First-principles data

monoclinic Sr4Li4Cu3AgO8 in Pm
functional: SevenNet-0 (machine-learned potential)
formation energy: -1.68 eV per atom

monoclinic In2AlAs3 in C2
functional: HSE06
formation energy: -0.44 eV per atom

hexagonal Ti4SiN3 in P63/mmc
functional: SOGGA
formation energy: -1.69 eV per atom

monoclinic AuCu2Ag4In2 in Cm
functional: LDA
formation energy: -0.02 eV per atom